Calculated properties

compound & space group & method & remark & bulk modulus [GPa] \\
\hline
NaScS$_2$ & R3m & PET-OMat-S (machine-learned potential) & - & 51 \\
chalcopyrite ZnSiN$_2$ & - & HISS & - & 232 \\
WMoRu$_5$Ag & Amm2 & DFT-PBEsol & - & 301 \\
ScZrMo4 & F-43m & PET-MAD-S 1.6 (machine-learned potential) & - & 142 \\
Na$_2$In$_2$OSe$_3$ & C2 & DFT-HSE06 & - & 32 \\
Au$_3$CuAg$_2$ & C2/m & PET-MAD-S 1.6 (machine-learned potential) & - & 113 \\
Mg$_4$PtAu$_3$Sb$_4$ & P$\bar{4}$3m & PET-OMAD-S (machine-learned potential) & - & 80 \\
Zr$_4$CN & Cmmm & DFT-PBEsol & - & 176 \\
La$_2$Co$_3$Ni & R$\bar{3}$m & DFT-r2SCAN & doubtful: it relaxed to a cell whose proportions differ from the given one's by over 8% & 86 \\
CsLi2BiBr6 & R-3 & SevenNet-0 (machine-learned potential) & - & 10 \\
MgZn$_2$Ga$_3$ & Cmmm & PET-OMat-S (machine-learned potential) & - & 52 \\
Ta5Al & Cmmm & PET-OMat-S (machine-learned potential) & - & 174 \\
MgZrZn$_2$ & Amm2 & PET-OMAD-S (machine-learned potential) & - & 75 \\
La$_3$RuSb & Pm$\bar{3}$m & DFT-HSE06 & - & 56 \\
NaNbTe2 & P-6m2 & DFT-PBEsol & - & 50 \\
CaZnAsI & R$\bar{3}$m & PET-OMat-S+D3(BJ) (machine-learned potential) & - & 33 \\